formula & symmetry & case & method & remark & result \\
\hline
4H-silicon carbide & P63mc & C vacancy complexed with a vanadium-for-Si substitution, 4H polytype, charge +1, spin 1, on the hexagonal site of C and the hexagonal site of Si, about C3v symmetry, nucleus: Si with 4 C at 1.88 to 1.89 Å, 3.28 Å from the atom with the most spin, mean of 3 alike & DD-PBE0 on HSE06 geometries & the isotropic part lacks core polarization & ²⁹Si a_iso -8.82 MHz; anisotropic ²⁹Si hyperfine constant b (A∥ = a + 2b) -0.73 MHz \\
alpha-quartz silica & - & V_{O}-F_{O} associate, net spin 1 μB at charge 0 and 0 μB at charge -1, in a metastable form at charge 0 & DD-r2SCAN & it has rearranged away from the named sites; such values missed their lab check & vertical luminescence energy for conduction-band electron capture, initial defect charge 0 0.77 eV; vertical optical ionization energy, electron to the conduction band, initial charge state -1 7.12 eV; photon energy of vertical emission on hole capture at charge -1, if radiative 3.46 eV; E_abs for hole photoemission to the valence band from q = 0 (vertical) 9.81 eV \\
2H-aluminum nitride & - & Sb_{N} center, net spin 1 μB at charge +1 and 0 μB at charge 0 & HISS & such values missed their lab check & vertical luminescence energy for conduction-band electron capture, initial defect charge +1 3.40 eV; vertical optical ionization energy, electron to the conduction band, initial charge state 0 5.04 eV; photon energy of vertical emission on hole capture at charge 0, if radiative 1.58 eV; E_abs for hole photoemission to the valence band from q = +1 (vertical) 3.22 eV \\
reaction Rh(acac)(cod)* → Rh(cod)* + acac* on Rh(111) precovered with 5.1 O per nm² & - & 1.57 nm² cell, acac: acetylacetonate, cod: 1,5-cyclooctadiene & RPBE//rev-vdW-DF2 & DFT didn't follow the whole path; the reactant is unbound in this method, so this means little & transition-state energy relative to the adsorbed reactant 0.07 eV \\
bare Ir(111) surface & - & surface Ir atom (bonded to 9 Ir, and to Cl of the adsorbate; level with the adsorbate-free surface's top heavy atom; one of 5 alike) beside the adsorbed product of the step WCl5 → WCl4* + Cl*, coverage 0.98 per nm² & PBEsol ΔSCF on r2SCAN+rVV10 geometries & its lab check passed, but had no case like this; the product may have lower forms & Ir 4f7/2 binding energy (referenced to the Fermi level, calibrated to one measured line) 60.54 eV; Ir 4f7/2 core-level shift with respect to the substrate line -0.27 eV \\
Sn–O bond rupture upon HF2⁻ attack on the Sn-silicate model compound SnF3-OSi(OH)3 in aqueous media & - & 3 further explicit waters, etchant at 1 mol/L, a path on which the metal first binds the new group & ωB97M-V/SMD//B3LYP-D4 & this method missed its lab check; includes the metal's uptake of water; the metal may hold too few waters; forms with a further bridge, which can be much lower, were left out & reactant-complex free energy at 25 °C, referenced to the free reactants -138.5 kJ mol⁻¹; ΔG of TS1 for Sn-F bond formation at 25 °C with respect to the separate reactants -89.2 kJ mol⁻¹; ΔG(INT1) at 25 °C relative to separated reactants (scissile bond intact, incoming non-water ligand coordinated to the metal) -151.8 kJ mol⁻¹; Gibbs free energy of TS2 (Sn–F bond formation with H transfer) relative to the separated reactants at 25 °C -99.7 kJ mol⁻¹; G(INT2) − G(separated reactants) at 25 °C (bond intact, new non-aqua ligand on the metal) -161.8 kJ mol⁻¹; free energy of the third transition state (2 hydrogen transfers) relative to the isolated reactants at 25 °C -161.2 kJ mol⁻¹ \\
gas-phase reaction RuCp2 + Si(OCH3)(OSiH3)3 → Ru(CH3O)Cp + Si(OSiH3)3(cyclo[CHCHCHCHCH]) & - & second reactant: a molecular model of a methoxy group; surface modeled: silica & ωB97X-D3(BJ) & - & bond length r(Ru–C) (reactant 1, reacting bond) 2.17 Å; first-reactant Mayer bond order for the Ru–C bond that undergoes reaction 2.44; Hirshfeld partial charge on the Ru atom of the first reactant 0.30 e; Si–O bond length (reacting bond, second reactant) 1.62 Å; second-reactant Mayer bond order for the Si–O bond that undergoes reaction 1.24; Si Hirshfeld charge (reaction site, second reactant) 0.6 e \\
MoP & P-6m2 & free-standing 1.13 nm thick (11-20) film, 7 atomic layers, with 5.6 N atoms/nm² adsorbed in an ordered layer on the top face, 300 K, current along [0001], by projection on atomic spheres & DFT (r2SCAN) & magnetic here, unlike the bulk, perhaps spuriously; functionals differ widely on its moments & G_layer/G_total (ballistic, layer 6 from the top, Mo/P) 12.9 %; G_layer/G_total (ballistic, layer 7 from the top, Mo/P) 18.0 % \\
outward diffusion of C at the Si/Ti-terminated C54-TiSi2(131) surface & - & axes a < b < c, 1.4 C atoms/nm², from its most stable site 2.15 to 4.3 Å deep to that up to 2.15 Å deep & rev-vdW-DF2 + harmonic transition-state theory & not checked against measurements & log10 k (k in s⁻¹) at 200 °C 6.5; log10 k (k in s⁻¹) at 300 °C 7.6; log10 k (k in s⁻¹) at 400 °C 8.5 \\
bare GaAs(110) & - & O atom (bonded to C and Si, and to Ga of the surface; one of 2 alike) of intact adsorbed Si(OEt)4, coverage 0.74 per nm² & r2SCAN+rVV10 & - & oxygen–carbon bond length 1.47 Å; oxygen–silicon bond length 1.66 Å; bond length between adsorbate O and surface Ga 2.18 Å; perpendicular height above the outermost heavy atom of the adsorbate-free substrate 1.3 Å \\
hafnia (HfO2) & Pca21 & H_{i}-Ta_{Hf} associate, in its lowest form at each charge & DD-r2SCAN & the pair may not be bound; not checked against measurements & relaxation volume for q = +2, E_F at the VBM -1.6 Å3; relaxation volume (charge state +2, electron reservoir at the CBM) 2.0 Å3; dΔE_f/dε for (001) in-plane biaxial strain (positive in tension), q = +2, ε_F = 0 at the VBM 30 meV/%; formation energy strain slope, uniaxial tension ∥ [100], q = +2, E_F − E_VBM = 0 -42 meV/% \\
cubic Y2O3 & Ia-3 & interstitial B & hybrid DFT (HSE06) & a lower state may be missing; a charge may not be stable; the carriers may be the host's own; the host's gap may be too narrow; this method missed its lab check & (2−/3−) CTL above the VBM 5.51 eV; (2−/3−) CTL below the CBM 0.14 eV \\